{"formula": "Ru(0001)-(2×2)-O (0.25 ML, hcp sites)", "case": "reaction HfCp(NMe2)3 → C11H22HfN3* + H* (by C-H scission, on the surface's metal atoms; HfCp(NMe2)3 = (cyclopentadienyl)tris(dimethylamido)hafnium), 1.01 nm² supercell", "xc": "RPBE//r²SCAN+rVV10", "remark": "r2SCAN+rVV10 missed its lab check on barriers; crowded by its periodic images", "transition-state energy (relative to the separated reactants) [eV]": 1.95}
{"formula": "amorphous InGaZnO4 with 6.9 OH/nm²", "case": "reaction O-H* + Ru(EtCp)2 → O-Ru(EtCp)* + EtCpH (Ru(EtCp)2 = bis(ethylcyclopentadienyl)ruthenium) at a full inhibitor layer of aniline (bound by aniline + OH* → C6H6N* + H2O; 4.3 per nm²), 1.16 nm² supercell", "xc": "optB88-vdW//r²SCAN+rVV10", "remark": "not checked against measurements; a higher saddle may lie on the way; one patch of a glass that a learned potential made; the slab has a lower form", "transition-state energy (relative to the separated reactants) [eV]": 2.81, "activation barrier (from the adsorbed state) [eV]": 3.82, "shift of the transition-state energy by the inhibitor (inhibited less uninhibited surface, each at its best site) [eV]": 2.49}
{"formula": "bare W(110)", "case": "reaction WOCl4 → WOCl3* + Cl* at a full inhibitor layer of aniline (bound by aniline → C6H6N* + ½ H2; 2.7 per nm²), 1.48 nm² cell", "xc": "optB88-vdW//r²SCAN+rVV10", "remark": "not checked against measurements; from a constrained structure, not a true saddle", "transition-state energy (relative to the separated reactants) [eV]": -1.38}
{"formula": "amorphous Al2O3 with 7.2 OH/nm²", "case": "reaction [C2H3O2]* + MoO2(acac)2 → acac* + [C2H3O2]MoO2(acac)* (MoO2(acac)2 = bis(acetylacetonato)dioxomolybdenum) at a full inhibitor layer of acetic acid (bound by AcOH + OH* → C2H3O2* + H2O; 5.4 per nm²), 1.11 nm² supercell", "xc": "rev-vdW-DF2//r²SCAN+rVV10", "remark": "not checked against measurements; a higher saddle may lie on the way; from a constrained structure, not a true saddle; one patch of a glass that a learned potential made; the reference layer relaxed to a lower form; the slab has a lower form", "transition-state energy (relative to the separated reactants) [eV]": 2.14}
{"formula": "amorphous HfO2 with 6.7 OH/nm²", "case": "reaction O-H* + HfCpCl3 → O-HfCl3* + CpH (HfCpCl3 = trichloro(cyclopentadienyl)hafnium) at a full inhibitor layer of butanethiol (bound by BuSH + OH* → C4H9S* + H2O; 3.3 per nm²), less one molecule per cell,, 1.19 nm² supercell", "xc": "optB88-vdW//r²SCAN+rVV10", "remark": "not checked against measurements; one patch of a glass that a learned potential made", "transition-state energy (relative to the separated reactants) [eV]": -0.18, "activation barrier (from the adsorbed state) [eV]": 1.37, "shift of the transition-state energy by the inhibitor (inhibited less uninhibited surface, each at its best site) [eV]": 0.99, "reaction energy (from the separated reactants to the adsorbed products) [eV]": -0.75, "reaction energy (from the separated reactants to the separated products) [eV]": -0.82}
{"formula": "amorphous MoO3, OH coverage 4.1 nm⁻² (native MoOx model)", "case": "reaction Ru(EtCp)2 → C14H17Ru* + H* (by C-H scission; Ru(EtCp)2 = bis(ethylcyclopentadienyl)ruthenium) at a full inhibitor layer of acetic acid (bound by AcOH + OH* → C2H3O2* + H2O; 4.1 per nm²), 1.46 nm² supercell", "xc": "optB88-vdW//r²SCAN+rVV10", "remark": "not checked against measurements; a structure isn't fully relaxed; one patch of a glass that a learned potential made; other bonds change too; the reference layer relaxed to a lower form", "transition-state energy (relative to the separated reactants) [eV]": -0.13, "shift of the transition-state energy by the inhibitor (inhibited less uninhibited surface, each at its best site) [eV]": 0.00, "reaction energy (from the separated reactants to the adsorbed products) [eV]": -0.36}
{"formula": "pristine Cu(111)", "case": "reaction [C6H5N]H* + AlH3(NMe3) → [C6H5N]AlH2(NMe3)* + H2 (AlH3(NMe3) = trihydrido(trimethylamine)aluminium) at a full inhibitor layer of aniline (bound by aniline → C6H6N* + ½ H2; 5.4 per nm²), 1.48 nm² supercell", "xc": "r²SCAN+rVV10", "remark": "not checked against measurements; from a constrained structure, not a true saddle", "transition-state energy (relative to the separated reactants) [eV]": 3.97, "activation barrier (from the adsorbed state) [eV]": 4.26}
{"formula": "wurtzite CoO(0001) with 5.7 bridging OH per nm² (a model of cobalt's native oxide)", "case": "reaction Ru(tmm)(CO)3 → C7H5O3Ru* + H* (by C-H scission, and then H2O leaves to the gas; Ru(tmm)(CO)3 = tricarbonyl(trimethylenemethane)ruthenium) at a full inhibitor layer of ethanol (bound by EtOH + OH* → C2H5O* + H2O; 5.7 per nm²), less one molecule per cell,, 1.40 nm² cell", "xc": "r²SCAN+rVV10", "remark": "not checked against measurements; from a constrained structure, not a true saddle; the inhibitors move aside, over an unknown barrier", "transition-state energy (relative to the separated reactants) [eV]": 1.68, "activation barrier (from the adsorbed state) [eV]": 2.10, "shift of the transition-state energy by the inhibitor (inhibited less uninhibited surface, each at its best site) [eV]": 1.45}
{"formula": "hydroxylated monoclinic ZrO2(-111), with 4.5 bridging OH per nm², carrying the product of Ru(chd)(CO)3 → Ru(chd)(CO)2* + CO", "case": "reaction Ru(chd)(CO)2* + H2 → RuH(CO)2(chd·H)*, 1.33 nm² cell", "xc": "ωB97M-V//r²SCAN+rVV10", "remark": "not checked against measurements; other bonds change too; the reference surface relaxed to a lower form; the saddle may be that of another motion", "transition-state energy (relative to the separated reactants) [eV]": 0.68}
{"formula": "bare Rh(111)", "case": "reaction [C4H9S]* + HfCl4 → Cl* + [C4H9S]HfCl3 at a full inhibitor layer of butanethiol (bound by BuSH → C4H9S* + ½ H2; 7.0 per nm²), less one molecule per cell,, 0.99 nm² cell", "xc": "optB88-vdW//r²SCAN+rVV10", "remark": "not checked against measurements; a higher saddle may lie on the way; from a constrained structure, not a true saddle; its electronic state is in doubt; r2SCAN+rVV10's magnetism here may be an artefact; the reference layer relaxed to a lower form", "transition-state energy (relative to the separated reactants) [eV]": 2.55, "activation barrier (from the adsorbed state) [eV]": 3.07}
{"formula": "Si0.5Ge0.5(100) surface in which each Si–Ge dimer has OH on Si and H on Ge, with the OH alternating between the two sides of the row", "case": "reaction Ge-H* + Ru(tmm)(CO)3 → Ge-Ru(CO)3(tmm·H)* (Ru(tmm)(CO)3 = tricarbonyl(trimethylenemethane)ruthenium), 1.22 nm² supercell", "xc": "HSE06-D3(BJ)//r²SCAN+rVV10 with a ωB97M-V cluster correction", "remark": "r2SCAN+rVV10 missed its lab check on barriers; one random arrangement of the alloy", "transition-state energy (relative to the separated reactants) [eV]": 1.09}
{"formula": "pristine Co(0001)", "case": "reaction [C5H14NSi]* + CoCp(CO)2 → C5H5* + [C5H14NSi]Co(CO)2* (CoCp(CO)2 = dicarbonyl(cyclopentadienyl)cobalt) at a full inhibitor layer of (dimethylamino)trimethylsilane (bound by SiMe3(NMe2) → SiC5H14N* + ½ H2; 2.0 per nm²), less one molecule per cell,, 1.47 nm² supercell", "xc": "r²SCAN+rVV10", "remark": "not checked against measurements; from a constrained structure, not a true saddle", "transition-state energy (relative to the separated reactants) [eV]": -0.25, "activation barrier (from the adsorbed state) [eV]": 2.55}
{"formula": "pristine Pt(111)", "case": "reaction Hf(NMe2)4 → C8H23HfN4* + H* (by C-H scission; Hf(NMe2)4 = tetrakis(dimethylamido)hafnium) at a full inhibitor layer of pyridine (bound by pyridine → C5H4N* + ½ H2; 4.2 per nm²), less one molecule per cell,, 1.67 nm² supercell", "xc": "r²SCAN+rVV10", "remark": "not checked against measurements", "transition-state energy (relative to the separated reactants) [eV]": -0.03, "activation barrier (from the adsorbed state) [eV]": 0.95, "shift of the transition-state energy by the inhibitor (inhibited less uninhibited surface, each at its best site) [eV]": 3.49, "reaction energy (from the separated reactants to the adsorbed products) [eV]": -0.84}
{"formula": "hydroxylated hexagonal La2O3(0001), with 10.0 OH per nm²", "case": "reaction O-H* + HfCp(NMe2)3 → O-Hf(C5H5)(NMe2)2* + HNMe2 (HfCp(NMe2)3 = (cyclopentadienyl)tris(dimethylamido)hafnium), 1.20 nm² cell", "xc": "optB88-vdW//r²SCAN+rVV10", "remark": "r2SCAN+rVV10 missed its lab check on barriers; the slab has a lower form; the surface has many forms, and lower ones may exist", "transition-state energy (relative to the separated reactants) [eV]": -1.09}
{"formula": "amorphous Si2N2O with 1.7 NH2, 3.4 OH and 3.4 NH per nm²", "case": "reaction O-H* + Hf(NMe2)4 → O-Hf(NMe2)3* + HNMe2 (Hf(NMe2)4 = tetrakis(dimethylamido)hafnium) at a full inhibitor layer of (dimethylamino)trimethylsilane (bound by SiMe3(NMe2) + H* → SiC3H9* + C2H7N; 2.5 per nm²), less one molecule per cell,, 1.18 nm² cell", "xc": "r²SCAN+rVV10", "remark": "not checked against measurements; its edge-sharing tetrahedra may be unusually reactive; one patch of a glass that a learned potential made; the slab has a lower form", "transition-state energy (relative to the separated reactants) [eV]": -0.33, "activation barrier (from the adsorbed state) [eV]": 0.50, "shift of the transition-state energy by the inhibitor (inhibited less uninhibited surface, each at its best site) [eV]": 1.16, "reaction energy (from the separated reactants to the adsorbed products) [eV]": -1.43, "reaction energy (from the separated reactants to the separated products) [eV]": -0.69}
{"formula": "amorphous SiO2 with 4.1 OH/nm²", "case": "reaction O-H* + RuCpEt(CO)2 → O-Ru(C5H5)(CO)2* + C2H6 (RuCpEt(CO)2 = dicarbonyl(cyclopentadienyl)(ethyl)ruthenium) at a full inhibitor layer of acetic acid (bound by AcOH + OH* → C2H3O2* + H2O; 3.4 per nm²), less one molecule per cell,, 1.45 nm² supercell", "xc": "optB88-vdW//r²SCAN+rVV10", "remark": "not checked against measurements; one patch of a glass that a learned potential made; the slab has a lower form", "transition-state energy (relative to the separated reactants) [eV]": 0.60, "activation barrier (from the adsorbed state) [eV]": 1.52, "shift of the transition-state energy by the inhibitor (inhibited less uninhibited surface, each at its best site) [eV]": 0.76, "reaction energy (from the separated reactants to the adsorbed products) [eV]": -1.06, "reaction energy (from the separated reactants to the separated products) [eV]": -0.65}